Computed values

tetragonal yttrium disilicide (101)/monoclinic zirconia(110) stack; r2SCAN+rVV10 (remark: this method failed a lab check: work of separation); work of separation: 1.50 J/m²
scandium monosilicide/aluminum arsenide (001) metal-semiconductor junction; r2SCAN with HSE06 band edges (remark: this method failed a lab check: a barrier's change between two contacts on one III–V crystal; this method failed a lab check: a barrier's change between two nitrides or other such compounds on Si or Ge); electron barrier: 0.683 eV; hole barrier: 1.31 eV
tetragonal hafnium oxide (100)/magnesium fluoride (100) heterojunction, lattice match 2; r2SCAN+rVV10 with HSE06 band edges; valence offset (film less substrate): 3.45 eV; conduction offset (film less substrate): 0.121 eV
tantalum diantimonide (001)/AlInN2(100) [wurtzite (11-20)] stack, lattice match 2; r2SCAN+rVV10 (remark: this method failed a lab check: work of separation); work of separation: 2.51 J/m²
interface of AlxGa1−xAs (x = 0.3125) with In0.1875Ga0.8125As0.75P0.25 grown on GaAs(001); HSE06 + SOC; electron barrier from the first layer into the second: -0.298 eV; hole barrier from the first layer into the second: -0.106 eV; computed first layer's gap: 1.72 eV; computed second layer's gap: 1.31 eV
I4/mmm Ba4Sb2O(101) on R-3 ZnPtF6(01-12); r2SCAN+rVV10 with HSE06 band edges; valence offset (film less substrate): 2.95 eV; conduction offset (film less substrate): -0.366 eV
F-43m BeS(100) on P42/mnm SnO2(100), fit 2; r2SCAN+rVV10 with HSE06 band edges; valence offset (film less substrate): 2.42 eV; conduction offset (film less substrate): 3.64 eV
gold(111)/strontium metatantalate (100) stack; r2SCAN+rVV10; shortest distance across: 2.43 Å; interface dipole: 1.10 eV
potassium lanthanum sulfide (10-14)/hexagonal molybdenum ditelluride (0001) heterojunction; r2SCAN+rVV10 with HSE06 band edges; valence offset (film less substrate): -0.395 eV; conduction offset (film less substrate): 1.84 eV
Hf3Ge(110)/copper niobium sulfide (110) stack; r2SCAN+rVV10; shortest distance across: 2.44 Å; interface dipole: -1.33 eV
monoclinic hafnium oxide (11-1)/cesium lead fluoride (100) heterojunction; r2SCAN+rVV10 with HSE06 band edges; valence offset (film less substrate): -1.46 eV; conduction offset (film less substrate): 1.44 eV
Pm-3m CoGa(111) on P63/mmc MnTe(0001); r2SCAN+rVV10; shortest distance across: 2.55 Å; interface dipole: -1.04 eV